Computed values

With r2SCAN+rVV10, we obtain for a surface Mo atom (bonded to 10 Mo, and to Hf of the adsorbate; 0.1 Å below the adsorbate-free surface's top heavy atom) beside intact adsorbed Hf(OiPr)4 on bare Mo(110) surface (areal coverage of 0.65 per square nanometer) a smallest bonded Mo–Mo distance of 2.62 Å, a length of the longest molybdenum–molybdenum bond of 3.28 Å and a surface–adsorbate Mo–Hf bond length of 2.83 Å.